- Cu2GaInO4 (space group P-3m1, No. 164), +2.4% biaxial strain in the (10-10) plane: HSE03 calculated VBM–CBM gap 1.23 eV
- ZnTe (space group F-43m), -1.5% biaxial strain in the (001) plane: HSE06@PBE calculated VBM–CBM gap 1.94 eV; vs experiment: unstrained ZnTe (F-43m): band gap 2.26 eV (298 K)
- BaSrTi2O6 (space group Fm-3m), -1% uniaxial strain along [001]: CHGNet 0.3.0 (machine-learned potential) average volume per atom 12.7 A^3/atom
- Ti3AlC (space group Pm-3m): rSCAN formation energy per atom -0.69 eV per atom
- Cd2IP (space group R3m, No. 160), +3% uniaxial strain along [1-100], other dimensions held: DFT (PBEsol) strain energy 5.433 meV atom⁻¹, uniaxial stress (tension positive) 1.975 GPa
- ordered Ge0.625Si0.375 (space group R3m, No. 160): LAK average volume per atom 22.6 A^3/atom
- Mg3SeTe2 (space group P3m1, No. 156): DFT (PBEsol) single-crystal elastic constant C13 27.26 GPa, single-crystal elastic constant C33 64.52 GPa, single-crystal elastic constant C44 10.53 GPa, polycrystalline Poisson's ratio ν (Hill average) 0.356, longitudinal acoustic velocity (polycrystalline average) 3.913 km s⁻¹, speed of sound (shear waves, polycrystal) 1.851 km s⁻¹
- ordered Sn1.5Ge1.5N4 (space group R-3m, No. 166): SevenNet-0 (machine-learned potential) arithmetic mean of the Voigt and Reuss shear moduli 81.75 GPa, Hill-averaged Young's modulus 211.7 GPa, single-crystal elastic constant C11 299.0 GPa, single-crystal elastic constant C12 116.1 GPa, single-crystal elastic constant C13 95.08 GPa, single-crystal elastic constant C33 338.0 GPa